{"compound": "GdCr4Al8", "space_group": "I4/mmm", "method": "DFT-r2SCAN", "net magnetization [μB per atom]": 0.0}
{"compound": "Cs2 Fe2 K4 O5", "space_group": "C2/m", "method": "r²SCAN+U", "net magnetization [μB per atom]": 0.0}
{"compound": "C14H32B2MnO18", "space_group": "P-1", "method": "r²SCAN+rVV10", "net magnetization [μB per atom]": 0.1}
{"compound": "Mn1 Np1 Te3 Tl1", "space_group": "P21/m", "method": "r²SCAN+rVV10", "net magnetization [μB per atom]": 0.0}
{"compound": "Ce1 Cu1 La1 S4", "space_group": "P21/m", "method": "DFT-r2SCAN", "net magnetization [μB per atom]": 0.1}
{"compound": "YCoCuGe2", "space_group": "I-4m2", "method": "DFT-r2SCAN", "net magnetization [μB per atom]": 0.3}
{"compound": "InTiVF6", "space_group": "C2/c", "method": "r²SCAN+U", "net magnetization [μB per atom]": 0.0}
{"compound": "GdPuMn2As2O2", "space_group": "P4mm", "method": "DFT-r2SCAN", "net magnetization [μB per atom]": 0.2}
{"compound": "ScNi4Pt", "space_group": "F-43m", "method": "DFT-r2SCAN", "net magnetization [μB per atom]": 0.3}
{"compound": "Cs2 Cu2 O6 Pu1", "space_group": "R-3m", "method": "DFT-r2SCAN", "net magnetization [μB per atom]": 0.0}
{"compound": "Co1 O6 Sr4", "space_group": "R-3c", "method": "r²SCAN+U", "net magnetization [μB per atom]": 0.1}
{"compound": "Mo6 Pa1 S8", "space_group": "R-3", "method": "DFT-r2SCAN", "net magnetization [μB per atom]": 0.1}